Calculated properties

AuFeSc2 [P4/mmm], point defect V_{Sc} (q = 0), calculated in a cell of 32 atoms by TM → mean density of states in a window of roughly ±0.4 eV centred on EF 0.598 states/eV per atom
BRu3Ta [Pm-3m], point defect Nb_{Ta}, sublattice concentration 1/8 by HSE06 → mean density of states in a window of roughly ±0.4 eV centred on EF 0.204 states/eV per atom
CuGa2PtSr [P4/nmm], point defect Zn_{Ga} (5-fold site), dopant: Zn, 6.25% by GGA-PBEsol → mean density of states in a window of roughly ±0.4 eV centred on EF 0.467 states/eV per atom
Mg4Zn3 [P6/mmm], point defect Cd_{Mg} (14-fold site), sublattice concentration 1/24 by GGA-PBEsol → mean density of states in a window of roughly ±0.4 eV centred on EF 0.318 states/eV per atom
GeInNa [F-43m], point defect Mg_{Na}, sublattice concentration 1/8 by AM05 → mean density of states in a window of roughly ±0.4 eV centred on EF 0.175 states/eV per atom
B2FeMo2 [P4/mbm] by r²SCAN → mean density of states in a window of roughly ±0.4 eV centred on EF 0.454 states/eV per atom, spin polarization P close to the Fermi level 7.42 %, largest single-site spin moment (m_max) 2.422 μB
CNP2Ti4 [P-3m1] by mBEEF → mean density of states in a window of roughly ±0.4 eV centred on EF 0.401 states/eV per atom
AlAuCu [Ama2], point defect V_{Al} (q = 0), calculated in a cell of 36 atoms by GGA-PBEsol → mean density of states in a window of roughly ±0.4 eV centred on EF 0.291 states/eV per atom
Cu2ZnAlSe4 [I-42m], neutral Zn vacancy, 32-atom cell by HSE06 → mean density of states in a window of roughly ±0.4 eV centred on EF 0.470 states/eV per atom
Mg9Si5 [P63/m], point defect Hf_{Mg} (11-fold site), sublattice concentration 1/18 by r2SCAN+D3(BJ) → mean density of states in a window of roughly ±0.4 eV centred on EF 0.234 states/eV per atom
PbPdYb [P-62m], point defect Au_{Pd} (next to 3 Pb and 6 Yb), dopant: Au, 5.56% by revTPSS → mean density of states in a window of roughly ±0.4 eV centred on EF 0.475 states/eV per atom
Ge2Pd3Pt [C2/c], point defect Si_{Ge}, sublattice concentration 1/8 by r²SCAN → mean density of states in a window of roughly ±0.4 eV centred on EF 0.205 states/eV per atom
P2S3SbY6 [C2/m], point defect Te_{P}, dopant: Te, 12.5% by r²SCAN → mean density of states in a window of roughly ±0.4 eV centred on EF 0.329 states/eV per atom
AlHf2Mn8Nb [P3m1], point defect Al_{Hf} (q = 0) (next to 3 Al, 12 Mn and 1 Nb), calculated in a cell of 36 atoms by GGA-PBEsol → mean density of states in a window of roughly ±0.4 eV centred on EF 1.203 states/eV per atom, spin polarization P close to the Fermi level 3.48 %, total spin moment ms of the cell 3.044 μB, largest single-site spin moment (m_max) 0.701 μB
MoTa3W4 [R3], point defect V_{Mo} (q = 0), calculated in a cell of 32 atoms by HSE06 → mean density of states in a window of roughly ±0.4 eV centred on EF 0.567 states/eV per atom
Y2NiGe3 [P6/mmm], neutral Ni vacancy, 24-atom cell by GGA-PBEsol → mean density of states in a window of roughly ±0.4 eV centred on EF 0.393 states/eV per atom
gamma-Nb5Si3, point defect K_{Nb} (8-fold site), sublattice concentration 1/20 by GGA-PBEsol → mean density of states in a window of roughly ±0.4 eV centred on EF 0.711 states/eV per atom
Ag3SiTe4 [I-42m], point defect I_{Te}, sublattice concentration 1/16 by HSE06 → mean density of states in a window of roughly ±0.4 eV centred on EF 0.429 states/eV per atom
Cr3Si-type PtV3, point defect Cr_{Pt}, sublattice concentration 1/8 by r2SCAN+rVV10 → mean density of states in a window of roughly ±0.4 eV centred on EF 1.008 states/eV per atom
Sc5TiAs6 [C2/m] by r2SCAN+SOC → mean density of states in a window of roughly ±0.4 eV centred on EF 0.294 states/eV per atom
Ge6Ni5Ti5 [Pm], point defect Ti_{Ni} (q = 0) (site 4 of 4), calculated in a cell of 32 atoms by BEEF-vdW → mean density of states in a window of roughly ±0.4 eV centred on EF 0.751 states/eV per atom
C2Ge2Si3 [Cm] by r2SCAN+SOC → mean density of states in a window of roughly ±0.4 eV centred on EF 0.131 states/eV per atom
Ni6SiV [P4/mmm], point defect Pt_{Ni} (next to 8 Ni and 4 Si), dopant: Pt, 16.7% by HSE06 (remark: doubtful: the average over energy may be far from the value at the Fermi level itself, and can even change the other way) → mean density of states in a window of roughly ±0.4 eV centred on EF 0.525 states/eV per atom
NbP4Ta3 [Imm2], point defect V_{P} (q = 0) (next to 2 Nb and 4 Ta), calculated in a cell of 32 atoms by HSE06 → mean density of states in a window of roughly ±0.4 eV centred on EF 0.221 states/eV per atom
Mn4SiV3 [R-3m] by r2SCAN+rVV10 (remark: doubtful) → mean density of states in a window of roughly ±0.4 eV centred on EF 0.403 states/eV per atom, spin polarization P close to the Fermi level -71.09 %, largest single-site spin moment (m_max) 1.387 μB
Ca2Pt3Sn [R-3m] by r²SCAN → mean density of states in a window of roughly ±0.4 eV centred on EF 0.419 states/eV per atom
Ca5Ir3O12 [P-62m] by rev-vdW-DF2 → mean density of states in a window of roughly ±0.4 eV centred on EF 0.544 states/eV per atom
Ca3Ge2In4 [P31m] by r2SCAN+SOC → mean density of states in a window of roughly ±0.4 eV centred on EF 0.343 states/eV per atom
B6FeNi5 [Amm2], point defect Fe_{Ni} (q = 0) (site 2 of 3), calculated in a cell of 36 atoms by HSE06 → mean density of states in a window of roughly ±0.4 eV centred on EF 0.185 states/eV per atom, spin polarization P close to the Fermi level 7.41 %, total spin moment ms of the cell 8.445 μB, largest single-site spin moment (m_max) 2.337 μB
Co3NbTi2 [C2/c], point defect Mn_{Nb}, sublattice concentration 1/4 by GGA-PBEsol → mean density of states in a window of roughly ±0.4 eV centred on EF 0.803 states/eV per atom, spin polarization P close to the Fermi level 1.69 %, total spin moment ms of the cell 0.993 μB, largest single-site spin moment (m_max) 0.623 μB
MgRh2 [Fd-3m] by HSE06 → mean density of states in a window of roughly ±0.4 eV centred on EF 0.583 states/eV per atom
InBi [Cmce], neutral In vacancy, 32-atom cell by GGA-PBEsol → mean density of states in a window of roughly ±0.4 eV centred on EF 0.557 states/eV per atom